Formula, Space group, Case, Theory, Remark, Electron work function [eV]
(110) TiTaIr2 surface, P4/mmm, film 4.1 angstroms in thickness, HISS, -, 4.5
(101) Hf5CuZn4 surface, P4/mmm, film 9.5 angstroms in thickness, HSE06, -, 4.0
(100) BaIrCu surface, C2/m, film 5.3 angstroms in thickness, r2SCAN+SOC, -, 2.3
YPd3Au4, Immm, "(010) surface, 10.3 Å film", GGA-PBEsol, -, 4.5
W2S3Te, -, "Ta on the W site (next to 5 S and 1 Te) in a sheet, on 1 of 12 sublattice sites", r2SCAN+rVV10, doubtful, 5.9
Ti2Pd2In, -, "thin film exposing the (100) face, ~11 Å thick, indexed on the ordered crystal's axes", HSE06, "doubtful: the cells may be in different spin or electronic states, so their differences needn't come from the stated change", 3.8
(001) TaPd3 surface, P2_1/m, film 9.0 angstroms in thickness, LDA, -, 5.0
Sr3Au2In7, C2/m, "(100) surface, 15.0 Å film", r2SCAN+rVV10, -, 3.5
(010) RhBi2 surface, P2_1/c, film 13.6 angstroms in thickness, r2SCAN+SOC, -, 4.2
(110) Au3Cu2Ge surface, P4/mmm, film 8.8 angstroms in thickness, HSE06, -, 4.9
ZrNb2Te6, C2/m, "two-dimensional crystal, 2-layer", r2SCAN+D3(BJ), -, 4.9
(100) BaNiGa3 surface, I4mm, film 6.6 angstroms in thickness, GGA-PBEsol, -, 3.3
(100) CaPdPtGe2 surface, I-4m2, film 8.6 angstroms in thickness, LDA, -, 4.2
(001) CaNiSi2 surface, Cmcm, film 3.9 angstroms in thickness, r²SCAN, -, 3.7
Sr2Ir2CuSi3, Amm2, "(010) surface, 10.5 Å film", BEEF-vdW, -, 3.8
(100) RhPt2B surface, Pmmn, film 6.9 angstroms in thickness, HSE06, -, 4.9
(110) Pt2Ni3Al5 surface, P4/mmm, film 6.3 angstroms in thickness, HSE06, -, 4.9
(001) Sc3BiTe2 surface, I4/mmm, film 8.8 angstroms in thickness, HSE06, -, 3.0
TaWMo, -, "thin film exposing the (100) face, thickness of about 13 Å, with substitution of the outermost Mo by Nb", HSEsol+SOC, -, 4.2
Hf2TaS3Te3, Cm, "two-dimensional crystal, 2-layer", r2SCAN+D3(BJ), doubtful, 4.7
(110) Ti6C5 surface, C2/m, film 8.7 angstroms in thickness, r²SCAN, -, 2.6
(010) BaGa2Ge2 surface, Cmcm, film 10.7 angstroms in thickness, HSE06, -, 3.5
(11-20) Mg2PtAl surface, P6_3/mmc, film 10.9 angstroms in thickness, HSE12, -, 4.3
(001) ReAl12 surface, Im-3, film 3.7 angstroms in thickness, r²SCAN, -, 4.2
ZrNi2Ga, -, "thin film exposing the (110) face, slab thickness of about 8 Å", HSE06, -, 3.8
(110) HfZr3VN5 surface, I4mm, film 4.5 angstroms in thickness, r²SCAN, not the ground state, 2.7
(110) LaYInGa surface, P4mm, film 7.8 angstroms in thickness, GGA-PBEsol, -, 3.5
Y3RhGa3Sn2, -, "(10-10) film, about 12 Å thick (on the ordered crystal's own axes), with Ge for the outermost Sn", r²SCAN, -, 3.2
(100) BaMg2AuZn surface, I4mm, film 9.0 angstroms in thickness, HSE06, -, 3.1
(100) AlBiO4 surface, Cmmm, film 13.0 angstroms in thickness, HISS+SOC, -, 8.3
WIr, -, "thin film exposing the (110) face, slab thickness of about 8 Å", TASK, -, 4.1
(100) MgY4In3 surface, I4/mmm, film 13.1 angstroms in thickness, r²SCAN, -, 3.8